[DFT-PBE] CdTe, +0.5% biaxial strain in the (110) plane: energy relative to the unstrained cell = 0.354 meV/atom, mean in-plane stress, positive in tension = 0.312 GPa
[SevenNet-l3i5+D3(BJ) (machine-learned potential)] TiSiO4 in P2: bulk modulus = 16 GPa
[DFT-PBE] MoCo in Pm-3m: volume = 13.5 Å³ per atom
[MACE-MPA-0 (machine-learned potential)] ZrGe₂Si₃N₈ in Pm (remark: without LO-TO splitting): top optical phonon = 896 cm⁻¹